First-principles data

When CuLaCa<sub>2</sub>Ba [P4/mmm] is calculated with r²SCAN, the CIE L* is 82, the a* is -2, the b* (CIELAB color) is 7 and the CIELAB chroma C* is 8.

We ran r²SCAN on SnZrSc<sub>2</sub>C [P4/mmm] and found that its CIE L* is 72, its a* is 3, its b* (CIELAB color) is -1 and its CIELAB chroma C* is 3.

We ran r²SCAN on Fe2AuAl3 [P4/mmm] and found that its CIE L* is 77, its a* is 5, its b* (CIELAB color) is 9 and its CIELAB chroma C* is 11.

When ScCu2Ga2 [P4/nmm] is calculated with r²SCAN, the CIE L* is 74, the a* is 6, the b* (CIELAB color) is 1 and the CIELAB chroma C* is 6.

We ran r²SCAN on Ir<sub>2</sub>CsAs<sub>2</sub> [I4/mmm] and found that its CIE L* is 67, its a* is -5, its b* (CIELAB color) is -3 and its CIELAB chroma C* is 5.

We ran r²SCAN on AgPt<sub>8</sub>La<sub>3</sub> [R3m] and found that its CIE L* is 78, its a* is 0.00, its b* (CIELAB color) is 0.00 and its CIELAB chroma C* is 0.00.

We ran r²SCAN on La2B3Cl [P-6m2] and found that its CIE L* is 69, its a* is 5, its b* (CIELAB color) is 0.00 and its CIELAB chroma C* is 5.

We ran r²SCAN on InAu<sub>2</sub>Sc [Fm-3m] and found that its CIE L* is 82, its a* is 1, its b* (CIELAB color) is 12 and its CIELAB chroma C* is 12.

We ran r²SCAN on Ca3SiN [Pm-3m] and found that its CIE L* is 49, its a* is -5, its b* (CIELAB color) is -13 and its CIELAB chroma C* is 14.

When La2Cu2Zn15 [R-3m] is calculated with r²SCAN, the CIE L* is 84, the a* is -2, the b* (CIELAB color) is -1 and the CIELAB chroma C* is 2.

We ran r²SCAN on Pt<sub>2</sub>Nb<sub>5</sub>Ta [P-4m2] and found that its CIE L* is 85, its a* is -1, its b* (CIELAB color) is -2 and its CIELAB chroma C* is 2.

We ran r²SCAN on In<sub>2</sub>Ti [P4/mmm] and found that its CIE L* is 75, its a* is -2, its b* (CIELAB color) is -1 and its CIELAB chroma C* is 2.

When ScPd2 [C2/m] is calculated with r²SCAN, the CIE L* is 75, the a* is 1, the b* (CIELAB color) is 1 and the CIELAB chroma C* is 2.

When Pd<sub>6</sub>YGe [P4/mmm] is calculated with r²SCAN, the CIE L* is 81, the a* is -1, the b* (CIELAB color) is 1 and the CIELAB chroma C* is 2.

When MoTa<sub>6</sub> [R-3m] is calculated with r²SCAN, the CIE L* is 74, the a* is 1, the b* (CIELAB color) is -1 and the CIELAB chroma C* is 2.

When IrCa<sub>3</sub>Si<sub>3</sub> [Cmcm] is calculated with r²SCAN, the CIE L* is 73, the a* is -3, the b* (CIELAB color) is 3 and the CIELAB chroma C* is 4.

When Bi<sub>2</sub>Pd<sub>9</sub>Nb [P4/mmm] is calculated with r²SCAN, the CIE L* is 83, the a* is 0.00, the b* (CIELAB color) is 5 and the CIELAB chroma C* is 5.

We ran r²SCAN on AlAg<sub>2</sub>Mg<sub>2</sub> [Immm] and found that its CIE L* is 83, its a* is 0.00, its b* (CIELAB color) is -8 and its CIELAB chroma C* is 8.

When Zn<sub>4</sub>Ag<sub>5</sub> [I4/mmm] is calculated with r²SCAN, the CIE L* is 89, the a* is 2, the b* (CIELAB color) is 9 and the CIELAB chroma C* is 9.

When Zr<sub>2</sub>CSb [P6<sub>3</sub>/mmc] is calculated with r²SCAN, the CIE L* is 76, the a* is 5, the b* (CIELAB color) is 5 and the CIELAB chroma C* is 7.

When InZn<sub>3</sub>Pt<sub>4</sub>Ba<sub>2</sub> [P-4m2] is calculated with r²SCAN, the CIE L* is 80, the a* is 2, the b* (CIELAB color) is 13 and the CIELAB chroma C* is 14.

When Pt<sub>2</sub>PdLa<sub>4</sub> [C2/m] is calculated with r²SCAN, the CIE L* is 76, the a* is -1, the b* (CIELAB color) is 10 and the CIELAB chroma C* is 10.

When KV2TeO8 [C2/m] is calculated with r²SCAN, the CIE L* is 36, the a* is 1, the b* (CIELAB color) is -14 and the CIELAB chroma C* is 14.

When Mg3Zn2Ga [P4/mmm] is calculated with r²SCAN, the CIE L* is 90, the a* is 9, the b* (CIELAB color) is 1 and the CIELAB chroma C* is 9.